DFT results

According to HSE06 ΔSCF on r2SCAN+rVV10 geometries, a C atom (in C2H6GaO; bonded to 2 H, C and Ga) of the adsorbed product of the step O-GaEt2* + H2O → O-GaEt(OH)* + C2H6 (earlier: GaEt3 binds at O-H and loses Et as C2H6) on α-cristobalite SiO2(101) with 4.9 Q³ silanols/nm² (θ = 0.61 nm⁻²) (remark: its lab check passed, but had no case like this; the product may have lower forms) has a C 1s core-electron binding energy (CEBE) from the adsorbate-free substrate's vacuum level on a scale anchored to one measured line of 290.02 eV.

At the r2SCAN ΔSCF on r2SCAN+rVV10 geometries level, a C atom (bonded to 2 H and 2 C; one of 4 alike) of intact adsorbed HexSH on 0.25 ML O(hcp)/Ru(0001)-(2×2) (θ = 0.99 nm⁻²) (remark: its lab check passed, but had no case like this; the hole is probably overscreened in this small cell) shows a C 1s binding energy (referenced to the Fermi level, calibrated to one measured line) of 284.82 eV.